First-principles data

compound & case & functional & remark & initial-state O 1s binding-energy shift (relative to its element's mean in the defect-free film) [eV] & initial-state O 1s binding-energy shift (relative to the same atom without the defect) [eV] \\
\hline
amorphous oxide of In and Ga in the atomic ratio 1:5 & O atom (bonded to 3 Ga; 3.83 Å from the defect) at interstitial H (charge -1; as a hydroxyl; nearest metals Ga at 2.6 Å, In at 2.7 Å, Ga at 2.8 Å, Ga at 3.1 Å and Ga at 3.2 Å) & r2SCAN & not checked against measurements; a learned potential made the glass; metals trap two of the electrons, and in HSE06 such forms are almost never as stable as charge +1; includes a lasting rearrangement of the glass; without the cell's charged background, about 0.2 eV higher per unit of positive charge; with the core hole its sign may differ & 0.47 & -0.11 \\